{"compound": "gas-phase reaction NbCl5 + SiH4 → NbHCl4 + SiH3Cl", "method": "PBE0-D3(BJ)", "remark": "not checked against measurements", "one-step barrier height in enthalpy at 298 K with respect to the free reactants [kJ/mol]": 63.5, "single-step activation entropy from isolated reactants at T = 298 K, p = 1 bar [J/(mol K)]": -136}
{"compound": "the gas-phase ligand exchange MoO2Br2 + SiH2Cl2 → MoO2BrCl + SiH2BrCl", "method": "PW6B95-D3(BJ)//ωB97X-D3(BJ)", "remark": "not checked against measurements", "enthalpy of the singlet transition state relative to the separated reactants at 298 K [kJ/mol]": 98.1}
{"compound": "gas-phase reaction GaMe2(NEtMe) → GaMe2(NHMe) + C2H4", "method": "CCSD(T)//PBE0-D3(BJ)", "remark": "not checked against measurements", "HTS − H_reactants at 298 K, single step [kJ/mol]": 285.1}
{"compound": "gas-phase reaction ZrCl4 + HF → ZrFCl3 + HCl", "method": "ωB97M-V//PBE0-D3(BJ)", "remark": "not checked against measurements; the reactants first form a complex; the barrier from the reactants' complex may be much higher", "one-step barrier height in enthalpy at 298 K with respect to the free reactants [kJ/mol]": -2.3, "one-step Gibbs activation energy at 298 K and 1 bar with respect to the free reactants [kJ/mol]": 36, "one-step Gibbs activation energy at 500 K and 1 bar with respect to the free reactants [kJ/mol]": 62, "one-step Gibbs activation energy at 700 K and 1 bar with respect to the free reactants [kJ/mol]": 89}
{"compound": "gas-phase reaction Al(Me-amd)(CH3)2 → AlH(CH3)2 + CH3NC(CH3)NCH2", "system": "Me-amd: N,N'-dimethylacetamidinate", "method": "RPBE//ωB97M-V", "remark": "the same calculation in ωB97M-V missed its lab check on main-group barriers; the saddle lies below the separated products; a bond opens before this saddle, over an unknown barrier", "transition-state enthalpy relative to reactants at 298 K, one step [kJ/mol]": 184.6}
{"compound": "the gas-phase reaction In(NHtBu)3 → In(NH2)(NHtBu)2 + Me2C=CH2", "method": "ωB97M(2)//PBE0-D3(BJ)", "remark": "not checked against measurements", "HTS − H_reactants at 298 K, single step [kJ/mol]": 263.9}
{"compound": "gas-phase reaction TeH(NHtBu) → Te + tBuNH2", "method": "CCSD(T)//PBE0-D3(BJ)", "remark": "not checked against measurements; the products need a change of spin", "HTS − H_reactants at 298 K, single step [kJ/mol]": 137.4}
{"compound": "homogeneous gas reaction AlCl3 + CH3 → AlCl2 + CH3Cl (abstraction route)", "method": "ωB97M-V//ωB97X-D3(BJ)", "remark": "this method missed its lab check on activation energies; the saddle lies below the separated products", "enthalpic barrier at 298 K from infinitely separated reactants along the doublet reaction path [kJ/mol]": 132.8}
{"compound": "gas-phase reaction MoOCl4 + SiF(OSiH3)3 → MoOCl3F + SiCl(OSiH3)3", "system": "second reactant: a molecular model of a fluoride; surface modeled: silica", "method": "ωB97M-V//ωB97X-D3(BJ)", "remark": "not checked against measurements", "enthalpy of the singlet transition state relative to the separated reactants at 298 K [kJ/mol]": 76.0}
{"compound": "the gas-phase reaction Zr(NHiPr)(NMe2)3 → ZrH(NMe2)3 + HN=CMe2", "method": "ωB97M(2)//PBE0-D3(BJ)", "remark": "not checked against measurements; the saddle lies below the separated products", "HTS − H_reactants at 298 K, single step [kJ/mol]": 141.6}
{"compound": "gas-phase reaction HfCpCl3 + Si(OH)(OSiH3)3 → Hf(OSi(OSiH3)3)Cl3 + CpH", "system": "second reactant: a molecular model of a lone silanol; surface modeled: silica", "method": "PW6B95-D3(BJ)//ωB97X-D3(BJ)", "remark": "not checked against measurements; another of the model's groups binds in the highest saddle, which may lie too low", "enthalpy of the singlet transition state relative to the separated reactants at 298 K [kJ/mol]": 41.0}
{"compound": "Pt(CH3)2(CO) + Si2H6 → Pt(SiH3)2(CH3)2(CO) (gas phase, oxidative addition)", "method": "PW6B95-D3(BJ)//ωB97X-D3(BJ)", "remark": "the same calculation in ωB97M-V missed its lab check on activation energies", "enthalpy of the singlet transition state relative to the separated reactants at 298 K [kJ/mol]": -51.4}
{"compound": "gas-phase reaction Hf(OiPr)4 → Hf(OH)(OiPr)3 + propene", "method": "ωB97M-V//PBE0-D3(BJ)", "remark": "not checked against measurements", "HTS − H_reactants at 298 K, single step [kJ/mol]": 267.3, "ΔG‡ (298 K, 1 bar), one step [kJ/mol]": 265, "ΔG‡ (500 K, 1 bar), one step [kJ/mol]": 263, "ΔG‡ (700 K, 1 bar), one step [kJ/mol]": 261}
{"compound": "gas-phase conversion of TaF5 to Ta(SiH3)F4 via silylation by SiH4 with release of HF", "method": "r2SCAN-D4//ωB97X-D3(BJ)", "remark": "not checked against measurements; the saddle lies below the separated products", "enthalpy of the singlet transition state relative to the separated reactants at 298 K [kJ/mol]": 174.2}
{"compound": "gas-phase reaction SiH3OCH(CH3)2 → SiHOCH(CH3)2 + H2", "method": "optB88-vdW//PBE0-D3(BJ)", "remark": "the same calculation in ωB97M-V missed its lab check on main-group barriers", "transition-state enthalpy relative to reactants at 298 K, one step [kJ/mol]": 236.6}
{"compound": "the gas-phase reaction Y(OEt)3 → YH(OEt)2 + MeCHO", "method": "r2SCAN-D4//PBE0-D3(BJ)", "remark": "not checked against measurements; the saddle lies below the separated products", "HTS − H_reactants at 298 K, single step [kJ/mol]": 144.0}
{"compound": "the gas-phase reaction Cu(OEt) → CuH + MeCHO", "method": "ωB97M(2)//PBE0-D3(BJ)", "remark": "not checked against measurements", "HTS − H_reactants at 298 K, single step [kJ/mol]": 100.4}
{"compound": "gas-phase reaction B(OMe)3 + NH3 → B(NH2)(OMe)2 + MeOH", "method": "CCSD(T)//PBE0-D3(BJ)", "remark": "not checked against measurements; the barrier from the reactants' complex may be much higher", "one-step barrier height in enthalpy at 298 K with respect to the free reactants [kJ/mol]": 106.5}
{"compound": "gas-phase reaction HfCpCl3 + Si(OH)3(Si(OH)3) → Hf(Si(OH)3)CpCl2 + SiCl(OH)3", "system": "second reactant: a molecular model of an oxygen vacancy, which is an Si-Si bond; surface modeled: silica", "method": "PW6B95-D3(BJ)//ωB97X-D3(BJ)", "remark": "not checked against measurements; the saddle lies below the separated products; another of the model's groups binds in the highest saddle, which may lie too low; a far lower saddle may exist", "enthalpy of the singlet transition state relative to the separated reactants at 298 K [kJ/mol]": 30.3}
{"compound": "gas-phase ligand exchange between TiI4 and SiCl4 to form TiClI3 and SiCl3I", "method": "r2SCAN-D4//ωB97X-D3(BJ)", "remark": "not checked against measurements", "enthalpy of the singlet transition state relative to the separated reactants at 298 K [kJ/mol]": 126.7}
{"compound": "oxidative addition Rh(acac)(g) + CH3OH(g) → RhH(CH3O)(acac)(g)", "system": "acac: acetylacetonate", "method": "PBE0-D3(BJ)//ωB97X-D3(BJ)", "remark": "the same calculation in ωB97M-V missed its lab check on activation energies; a ground state's spin is unsure", "enthalpy of the singlet transition state relative to the separated reactants at 298 K [kJ/mol]": -21.6}
{"compound": "gas-phase reaction GaCl2(O2CH) → GaHCl2 + CO2", "method": "PBE0-D3(BJ)", "remark": "not checked against measurements", "HTS − H_reactants at 298 K, single step [kJ/mol]": 150.8, "single-step entropy of activation, ΔS‡, at 298 K and 1 bar [J/(mol K)]": 6}
{"compound": "the gas-phase reaction Si(OCH3)3(CH2CH2CH3) + Si(NH2)4 → Si(NH2)3(NHSi(OCH3)2(CH2CH2CH3)) + CH3OH", "system": "second reactant: a molecular model of an amino group; surface modeled: silicon nitride", "method": "r2SCAN-D4//ωB97X-D3(BJ)", "remark": "not checked against measurements", "enthalpy of the singlet transition state relative to the separated reactants at 298 K [kJ/mol]": 97.1}
{"compound": "the gas-phase reaction SiH3(nBu) → SiH4 + C4H8", "system": "C4H8: 1-butene", "method": "ωB97M(2)//PBE0-D3(BJ)", "remark": "not checked against measurements", "HTS − H_reactants at 298 K, single step [kJ/mol]": 318.0}